Computed values

We ran ωB97M-V/SMD//B3LYP-D4 on Si-H bond breaking by aqueous H₂F₃⁻ etchant on silicon (Si(SiH₃)₃-H cluster model) (associative pathway, 3 additional explicit waters, etchant concentration 1 mol/L) (remark: this method missed its lab check) and found that its gas-phase electronic part of the Gibbs energy barrier at 25 °C is 2.6 kJ/mol, its continuum solvation part of the Gibbs energy barrier at 25 °C is 34.1 kJ/mol, its zero-point part of the Gibbs energy barrier at 25 °C is -4.2 kJ/mol, its thermal enthalpy part of the Gibbs energy barrier at 25 °C is 0.1 kJ/mol and its entropic (-TΔS) part of the Gibbs energy barrier at 25 °C is 54.6 kJ/mol.

When polar orthorhombic (Pca2_1) ZrO₂, V on 12.5% of cation sites, compensating cation vacancies on 3.12% of cation sites (unstressed, disorder represented by a single Zr₂₇V₄O₆₄ quasirandom cell) is calculated with HSE (remark: not checked against measurements; the polar phase is strongly distorted), the mean optical permittivity is 4.75.

We ran r2SCAN+rVV10 on SiMe3(NMe2) adsorbed on Ru(0001), with a quarter layer of O in hcp hollows (2×2) (molecular adsorption, coverage 0.99 nm⁻²) and found that its net Bader charge on the adsorbate is 0.13 e and its work function change on adsorption is -1.27 eV.

We ran PBEsol on HSE06 geometries on interstitial O in monoclinic HfO2 (space group P21/c) (charge +1, spin 1/2, about C1 symmetry, nucleus: Hf with 8 O at 2.04 to 2.77 Å, 2.77 Å from the atom with the most spin) and found that its net spin on the atom (in its Voronoi cell) is 0.001 electrons.

When hexagonal CuGaZr (space group P6₃/mmc) is calculated with GGA-PBEsol (remark: the lattice has imaginary phonons at 295 K in one or more functionals), the lattice constant a is 4.1883 Å and the lattice constant c is 6.3548 Å.

When the dissociative attachment process e + CFCl₂I → F + CCl₂I⁻ in the gas phase is calculated with PBE0-D3(BJ)//ωB97X-D3(BJ) (remark: not checked against measurements), the thermochemical threshold energy at 0 K is 2.23 eV.

When tetrakis(tert-butoxo)hafnium adsorbed on amorphous WO3 with 4.1 OH per nm² (a model of tungsten's native oxide) (1.46 nm² cell, gas at 10 Pa) is calculated with transition-state theory on HSE06-D3(BJ)//r2SCAN+rVV10 (remark: not checked against measurements; one patch of a glass that a learned potential made), the log10 of the equilibrium fractional coverage by the intact molecule, ignoring reactions (250 °C) is -4.3.

We ran transition-state theory with Eckart tunneling on ωB97M-V//ωB97X-D3(BJ) (ωB97X-V for some structures) on the metathesis reaction MoOCl₄ + AlH₃ → MoH(O)Cl₃ + AlH₂Cl in the gas phase (remark: not checked against measurements; in ωB97M-V at 300 °C it's limited by collisions, so only an upper bound; overstated, as the saddle lies below the reactants) and found that its log10 of the rate constant in cm³ molecule⁻¹ s⁻¹ (100 °C, high-pressure limit) is -9.4, its log10 of the rate constant in cm³ molecule⁻¹ s⁻¹ (200 °C, high-pressure limit) is -9.3, its log10 of the rate constant in cm³ molecule⁻¹ s⁻¹ (300 °C, high-pressure limit) is -9.3 and its log10 of the rate constant in cm³ molecule⁻¹ s⁻¹ (400 °C, high-pressure limit) is -9.2.

When a Ga atom (bonded to 5 O; to 6 O without the defect; 2.06 Å from the defect) at an O vacancy (charge 0; the missing O was bonded to 3 In and 1 Ga; nearest metals In at 1.4 Å, Ga at 2.1 Å, In at 2.3 Å, In at 2.6 Å and Zn at 3.3 Å) in amorphous multicomponent oxide with In, Ga and Zn cations in a mole ratio of 3:2:1 is calculated with HSE06 on r2SCAN geometries (remark: such values missed their lab check; a learned potential made the glass; it may ionize in a larger cell), the quadrupole coupling C_Q of ⁷¹Ga is 9.6 MHz.

We ran PBE0-D3(BJ)//ωB97X-D3(BJ) on the gas-phase dissociative ionization e⁻ + C3H6 → allyl + H⁺ + 2 e⁻ (parent molecule: propene, allyl: allyl radical) and found that its thermochemical threshold energy at 0 K is 17.17 eV.

When polar orthorhombic (Pca21) Hf0.5Zr0.5O2 with C on 12.5% of the cation sites (stress-free, one quasi-random Hf14Zr14C4O64 cell, single domain, axis 1 the long one and 3 along the polarization as counted from fluorite) is calculated with r²SCAN (remark: not checked against measurements), the elastic constant C44 is 56 GPa, the elastic constant C55 is 61 GPa and the elastic constant C66 is 74 GPa.

When the initial uptake of WCl5 after the inhibitor acetic acid (100 Pa; a layer with a one-molecule gap in each cell wherever it stays) on bare W(110) vs. amorphous Si₃N₄ (4.3 nm⁻² NH₂, 4.3 nm⁻² NH) (precursor pressure at the surface 10 Pa) is calculated with transition-state theory on r2SCAN+rVV10 (no better than guessing on published processes) (remark: this method missed its lab check on sticking probabilities; first steps on ideal surfaces, not a film's selectivity; one patch of a glass that a learned potential made; the limits are for a further step that takes 1 s or no time; the slab has a lower form; this approach missed its lab check on selectivity; uptake on Si3N4 is rough; uptake on W(110) is rough), the lower limit of log10 of the uptake rate on W(110) over that on Si3N4 (250 °C) is -6.1, the lower limit of log10 of the uptake rate on W(110) over that on Si3N4 (400 °C) is -4.6, the upper limit of log10 of the uptake rate on W(110) over that on Si3N4 (250 °C) is 6.5 and the upper limit of log10 of the uptake rate on W(110) over that on Si3N4 (400 °C) is -2.4.